First-principles data

When Li₄SiGeO₆ (Cm) (-1.2% axial strain in the [001] direction) is calculated with PET-OMat-S (machine-learned potential), the strain energy is 0.524 meV/atom and the longitudinal stress in uniaxial tension (+) or compression (−) is -1.324 GPa.
When CdHgZn₂Te₄ (P3m1) is calculated with Stillinger-Weber (force field) (remark: without LO-TO splitting), the ω_max(Γ) is 268 cm^-1.
When Co₂Ni₂GeSi₃ (Pm) (ε_biax = +1.6% in the (001) plane) is calculated with DFT-PBE, the average DOS within approximately ±0.2 eV of the Fermi level is 0.383 states/eV per atom, the strain energy is 5.386 meV/atom and the average in-plane normal stress (+ tensile, − compressive) is 4.364 GPa.
When awaruite (Ni₃Fe) is calculated with DFT-PBEsol, the bulk elastic modulus is 223 GPa.
We ran HSE06@PBE on CdHgZn₂S₄ (P3m1) (P = 8 GPa) and found that its calculated minimum direct band gap is 1.823 eV.
We ran MACE-MPA-0+D3(BJ) (machine-learned potential) on HfGeSi₂O₈ (I4̄m2) (ε_biax = +0.8% in the (001) plane) and found that its volume is 10.2 Å³ per atom.
When BVO₄ (I4̄) (+1.6% axial strain in the [110] direction) is calculated with GW (G0W0 from PBE), the calculated band-gap energy is 5.16 eV.
We ran DFT (LDA) on Li₃Zn₂SbO₆ (C2/m) and found that its volume is 9.3 Å³ per atom.